Computed values

SevenNet-l3i5 (machine-learned potential) run on AgInMnTe₂ (I4̄m2, tetragonal) finished: formation energy = -0.07 eV per atom
r2SCAN run on Au₂CuIn (P4/mmm, tetragonal) finished: formation energy = -0.09 eV per atom
PBEsol run on Ag5Tl3 (C2/m) (remark: doubtful: the cells may differ in a second way, such as a distortion that only some of them made, so their differences needn't come from the stated change) finished: formation energy = 0.11 eV per atom
rev-vdW-DF2 run on GeSi₄C₂ (R3m, rhombohedral) (remark: doubtful: it includes the strain energy of another functional's geometry) finished: formation energy = 0.35 eV per atom